Calculated properties

At the GGA-PBEsol level, Rb2PoBr6 (Fm-3m) (remark: without LO-TO splitting) shows a highest zone-center phonon of 179 cm-1.
At the GGA-PBEsol level, Ta8Au intermetallic (I4/mmm) (remark: without LO-TO splitting) shows a highest zone-center phonon of 181 cm-1.
At the GGA-PBEsol level, NiCuAl4 (P-3m1) (remark: without LO-TO splitting) shows a highest zone-center phonon of 357 cm-1.
According to GGA-PBEsol, Sr2BiI (R-3m) (remark: without LO-TO splitting) has a highest zone-center phonon of 131 cm-1.
At the PET-OMat-S (machine-learned potential) level, LaPdCuGa (R3m) (remark: without LO-TO splitting) shows a highest zone-center phonon of 191 cm-1.
At the SevenNet-0 (machine-learned potential) level, hafnium tantalum gallium carbide (HfTaGaC) (P-3m1) (remark: without LO-TO splitting) shows a highest zone-center phonon of 571 cm-1.
At the PET-OMat-S (machine-learned potential) level, HgGeSe (Pmn2_1) (remark: doubtful: it relaxed to a cell whose proportions differ from the given one's by over 8%; without LO-TO splitting) shows a highest zone-center phonon of 219 cm-1.
At the r²SCAN level, barium strontium iron oxide (Ba2SrFeO6) (I4/m) (remark: doubtful; without LO-TO splitting) shows a highest zone-center phonon of 711 cm-1.